compound  space group  case  method  result  experiment
Ga2O(CN2)2  P-3  -  r2SCAN+rVV10  calculated density 3.85 g/cm³; formation energy ΔEcp relative to the most competing phases 217 meV per atom; cohesive energy 5.24 eV/atom; total density of states (TDOS) at EF 0.03 per eV per atom  -
SiP₂N₄S  P3  -  r2SCAN+rVV10  calculated density 2.77 g/cm³; formation energy ΔEcp relative to the most competing phases 101 meV per atom; cohesive energy 4.85 eV/atom  -
Co5Pd3  P4/nmm  -  r2SCAN meta-GGA  calculated density 10.16 g/cm³; formation energy ΔEcp relative to the most competing phases 13 meV per atom; cohesive energy 4.49 eV/atom; total density of states (TDOS) at EF 0.84 per eV per atom  -
BaYCuO3  Pbcm  -  r2SCAN meta-GGA  calculated density 5.26 g/cm³; formation energy ΔEcp relative to the most competing phases 41 meV per atom; cohesive energy 5.77 eV/atom  -
NaCaAlIrO₆  P4/n  -  r2SCAN meta-GGA  calculated density 5.95 g/cm³; formation energy ΔEcp relative to the most competing phases 27 meV per atom; cohesive energy 5.19 eV/atom  -
Cr₃Al₂C  P4₁32  -  r2SCAN meta-GGA  calculated density 5.07 g/cm³; formation energy ΔEcp relative to the most competing phases 81 meV per atom; cohesive energy 4.28 eV/atom; total density of states (TDOS) at EF 0.33 per eV per atom  -
MnAl2  P4/mmm  no spin  r2SCAN meta-GGA  calculated density 3.90 g/cm³; cohesive energy 3.52 eV/atom; total density of states (TDOS) at EF 0.514 per eV per atom  -
P2S7  P21/c  -  r2SCAN+rVV10  calculated density 2.16 g/cm³; formation energy ΔEcp relative to the most competing phases -10 meV per atom; cohesive energy 3.35 eV/atom  -
Ca₃IrO₅  C2/c  -  r2SCAN meta-GGA  calculated density 5.38 g/cm³; formation energy ΔEcp relative to the most competing phases 95 meV per atom; cohesive energy 5.46 eV/atom  -
Mn (elemental manganese)  I4̄3m  -  r2SCAN meta-GGA  calculated density 6.38 g/cm³; formation energy ΔEcp relative to the most competing phases 119 meV per atom; cohesive energy 3.11 eV/atom; total density of states (TDOS) at EF 0.92 per eV per atom  density 7.43 g/cm³, cohesive energy 279 kJ/mol
Ta₂ON₂  Pnma  -  r2SCAN meta-GGA  calculated density 11.08 g/cm³; formation energy ΔEcp relative to the most competing phases 62 meV per atom; cohesive energy 7.46 eV/atom  -
GdNbSiN₄  Cc  -  r2SCAN meta-GGA  calculated density 5.40 g/cm³; formation energy ΔEcp relative to the most competing phases 131 meV per atom; cohesive energy 6.20 eV/atom  -
ZrTiMn₂Ge₂  Pmc2₁  -  r2SCAN meta-GGA  calculated density 6.76 g/cm³; formation energy ΔEcp relative to the most competing phases 34 meV per atom; cohesive energy 4.71 eV/atom; total density of states (TDOS) at EF 0.27 per eV per atom  -
PdIn2SiSe6  P-1  -  r2SCAN+rVV10  calculated density 5.35 g/cm³; formation energy ΔEcp relative to the most competing phases 21 meV per atom; cohesive energy 3.62 eV/atom  -
Pd₂S  P4₁2₁2  -  r2SCAN+rVV10  calculated density 8.58 g/cm³; formation energy ΔEcp relative to the most competing phases 123 meV per atom; cohesive energy 4.21 eV/atom; total density of states (TDOS) at EF 0.23 per eV per atom  -
TiSn₂As₄  P3m1  -  r2SCAN+rVV10  calculated density 6.44 g/cm³; formation energy ΔEcp relative to the most competing phases 67 meV per atom; cohesive energy 3.74 eV/atom; total density of states (TDOS) at EF 0.38 per eV per atom  -
PtAlCrSe₄  P4̄m2  -  r2SCAN+rVV10  calculated density 6.18 g/cm³; formation energy ΔEcp relative to the most competing phases 314 meV per atom; cohesive energy 3.97 eV/atom; total density of states (TDOS) at EF 0.43 per eV per atom  -
BiMnV₂Te₂  P3̄m1  -  r2SCAN+rVV10  calculated density 7.46 g/cm³; formation energy ΔEcp relative to the most competing phases 101 meV per atom; cohesive energy 3.81 eV/atom; total density of states (TDOS) at EF 0.47 per eV per atom  -
InTiF₄  P2₁  -  r2SCAN+U  calculated density 3.57 g/cm³; formation energy ΔEcp relative to the most competing phases 35 meV per atom  -
Mo₃Ag₂Si₅  P4/nmm  -  r2SCAN meta-GGA  calculated density 7.48 g/cm³; formation energy ΔEcp relative to the most competing phases 44 meV per atom; cohesive energy 4.92 eV/atom; total density of states (TDOS) at EF 0.20 per eV per atom  -
TiSn₂O₄  P4₂/mbc  -  r2SCAN+rVV10  calculated density 5.47 g/cm³; cohesive energy 5.58 eV/atom  -
Mn₃Ga₃C  Pbcm  -  DFT (PBEsol)  calculated density 7.92 g/cm³; formation energy ΔEcp relative to the most competing phases 110 meV per atom; total density of states (TDOS) at EF 0.52 per eV per atom  -
MgGaAt₅  C2/m  -  r2SCAN+rVV10  calculated density 6.65 g/cm³; formation energy ΔEcp relative to the most competing phases 7 meV per atom  -
CuIn₃Sb₂Te₂  P4̄m2  -  r2SCAN+rVV10  calculated density 5.84 g/cm³; formation energy ΔEcp relative to the most competing phases 13 meV per atom; cohesive energy 3.09 eV/atom  -
BaBe₅P₄  P1̄  -  r2SCAN meta-GGA  calculated density 3.27 g/cm³; cohesive energy 4.02 eV/atom  -
Fe₃O₄ (ferrosoferric oxide)  P2₁/m  -  r2SCAN+U  calculated density 4.98 g/cm³  Fe3O4 (spinel, Fd-3m): density 5.24 g/cm³ (293 K)
PdTe  R3m  -  r2SCAN meta-GGA  calculated density 8.55 g/cm³; formation energy ΔEcp relative to the most competing phases 5 meV per atom; cohesive energy 3.55 eV/atom; total density of states (TDOS) at EF 0.42 per eV per atom  PdTe (P63/mmc): cohesive energy 626 kJ/mol, or 3.24 eV per atom (heats of formation); PdTe (kotulskite, nickeline type, P63/mmc): density 9.18 g/cm³
Cd₂Sc₂O₅  C2/m  -  r2SCAN meta-GGA  calculated density 5.59 g/cm³; formation energy ΔEcp relative to the most competing phases 69 meV per atom; cohesive energy 5.34 eV/atom  -
Bi₂CrS₄  P3  -  r2SCAN+rVV10  calculated density 6.02 g/cm³; formation energy ΔEcp relative to the most competing phases 78 meV per atom; cohesive energy 3.60 eV/atom; total density of states (TDOS) at EF 0.05 per eV per atom  -
ScTeI₇  P1̄  -  r2SCAN+rVV10  calculated density 4.87 g/cm³; formation energy ΔEcp relative to the most competing phases 24 meV per atom; cohesive energy 2.56 eV/atom  -
SiAs₂S₅  P4̄2₁m  -  r2SCAN+rVV10  calculated density 2.61 g/cm³; formation energy ΔEcp relative to the most competing phases 44 meV per atom; cohesive energy 3.64 eV/atom  -
Co5AlSi2  Immm  -  r2SCAN meta-GGA  calculated density 7.27 g/cm³; cohesive energy 4.92 eV/atom; total density of states (TDOS) at EF 0.434 per eV per atom  -